Calculated properties

According to r²SCAN+rVV10, the (0001) face of nickel cobalt tantalum telluride (NiCo₂Ta₃Te₆) [P31m, #157] has a surface energy of 0.20 J/m².
According to r²SCAN, the (2 1̄ 1) face of Na₃CdSbO₅ [P1̄, #2] has a surface energy of 0.92 J/m².
According to r²SCAN, the (1 0 0) face of Pt-Ga compound Pt₂Ga [Fm3̄m, #225] has a surface energy of 1.70 J/m².
At the r²SCAN+rVV10 level, the (112̄2) face of BiInTeO₆ [P312, #149] shows a surface energy of 1.08 J/m².
At the r²SCAN level, the (1 0 0) face of BaThSiO₅ [P2₁/c, #14] shows a surface energy of 0.64 J/m².
At the r²SCAN level, the (1 1 0) face of barite (BaSO₄) shows a surface energy of 0.50 J/m².
According to DFT-LDA, the (101) surface of CeNiGe3 [I4mm] has a surface energy of 1.28 J/m².
At the r²SCAN+U+rVV10 level, the (10-1) surface of Fe2Cr4O15 [P1] shows a surface energy of 0.31 J/m².